compound, space group, method, result, measured
Au2 Cu2 In1, "C2/m, No. 12", r2SCAN+SOC, volume per atom 15.8 Å³ per atom, -
Au1 Ga1, "Pnma, No. 62", TPSS, computed energy band gap 0.00 eV, "band gap 0 eV (B31, a metal, no gap)"